A thin (0001)-oriented layer of Ga₂Mg (thickness ≈ 10 Å) was studied in hybrid DFT (HSE06), where its calculated energy band gap equals 0.0 eV.

MnCu3Te4 [P-43m] was studied in DFT (r2SCAN) (remark: doubtful), where its ΔEf equals -0.2 eV atom⁻¹.

Within DFT (r2SCAN), tetragonal GaIr₄MoRh₂ [P4/mmm, #123] is found to have a volume of 14 A^3/atom.

CdHg2SSe2 [Cmc21] was studied in DFT (r2SCAN), where its ΔEf equals -0.4 eV atom⁻¹.

the monoclinic Bi₂F₈Fe(001) surface [C2/m, #12] (8.8-Å-thick slab) was studied in hybrid DFT (HSE06), where its VBM depth below vacuum equals 4.6 eV.

When Ti3Au (Pm-3n) is measured, a = 5.096 Å (A15, X-ray diffraction). Within DFT (r2SCAN), β-Ti3Au [Pm-3n] is found to have an a-axis lattice constant of 5.084 Å.

Within MACE-MPA-0 (machine-learned potential), the tetragonal Au₄Ni(110) surface [I4/m, #87] (4.5-Å-thick slab) is found to have a surface formation energy of 1.0 J m⁻².

Within PET-OMAD-S (machine-learned potential), the orthorhombic Au₂Se₄SiSr(100) surface [I222, #23] (9.8-Å-thick slab) is found to have a surface formation energy of 0.5 J m⁻².

Within DFT-LDA, rhombohedral AsCaO₈PSr₂ [R3m, #160] is found to have a direction-averaged hole mass mh (harmonic mean) of 2.215 m0.

monoclinic Al₈AsP₃Sb₄ [C2, #5] was studied in evGW@r²SCAN, where its calculated energy band gap equals 1.8 eV.

tetragonal Pt₂SrZn₄ [P4₂/mnm, #136] was studied in hybrid DFT (HSE06) (remark: doubtful: it includes the strain energy of another functional's geometry), where its ΔEf equals -0.6 eV atom⁻¹.

the monoclinic CdO₃SnZn(010) surface [P2₁/m, #11] (6.6-Å-thick slab) was studied in hybrid DFT (HSE06), where its surface formation energy equals 0.5 J m⁻².

The (010) surface plane of monoclinic Fe₂P₂O₇ (iron(II) pyrophosphate) [P2₁/c, #14] (4.9-Å-thick slab) was studied in GAM, where its VBM depth below vacuum equals 4.9 eV.

monoclinic Cd₂Hg₂S₅Zn [Cm, #8] was studied in DFT (r2SCAN), where its volume equals 24 A^3/atom.

The (010) surface of Ti3InN [C2/m] (4.1 Å film) was studied in vdW-DF-cx (remark: doubtful: it includes the strain energy of another functional's geometry), where its surface formation energy equals 2.0 J m⁻².

the monoclinic ordered Mg₀.₅Hg₀.₅S(010) surface [Cm, #8] (10.3-Å-thick slab) was studied in DFT (r2SCAN), where its electron affinity equals 4.2 eV.